Computed values

α-cristobalite SiO2(101) with 4.9 single silanols per nm², etch step (*O)3Si(OH) + HF(g) + HF(g) → (*O)3SiF + HF(g) + H2O(g) (HF replacing OH, with a second HF as the proton's relay), 1.63 nm² cell
functional: HSE06-D3(BJ)//r2SCAN+rVV10
remark: not checked against measurements
co-adsorption energy of both molecules before reaction (negative if bound): -1.28 eV

monolayer MoS2, with one top S in 16 missing, etch step COF2(g) → COF (near the surface, with no covalent bond to it) + F (on 3 Mo) (COF2 breaking its C-F bond), 1.40 nm² cell
functional: r2SCAN+rVV10
change in the cell's outward dipole (at the transition state, from the surface before the step): 0.02 e Å
change in the cell's outward dipole (with the products adsorbed, from the surface before the step): -0.53 e Å

reduced-density amorphous InGaZnO4 (ρ = 5.53 g cm⁻³), O atom (neighbours Ga at 2.00 Å (which has 5 O), In at 2.11 Å (4 O), Zn at 2.14 Å (4 O), In at 2.26 Å (5 O); 2.76 Å from the defect) at an O vacancy (charge +2; the missing O was bonded to 2 In, 1 Ga and 1 Zn; nearest metals Ga at 2.0 Å, Zn at 2.0 Å, In at 2.2 Å, In at 2.7 Å and In at 2.8 Å)
functional: r2SCAN with half a core hole
remark: such values missed their lab check; a learned potential made the glass
shift of the onset of the O K-edge absorption (relative to the same atom without the defect): 0.21 eV
shift of the centroid of the O K-edge absorption (relative to the same atom without the defect): -0.23 eV

wurtzite GaN [P63mc, #186], zinc-indium pair (ZnGa–InGa), charge -1, atom: N with 2 Ga at 1.89 Å, 1 Zn at 2.00 Å and 1 In at 2.08 Å, 2.0 Å from the defect
functional: r2SCAN meta-GGA
Bader charge of N (ground state): -1.59 e
change in the Bader charge of N (from the perfect crystal): 0.02 e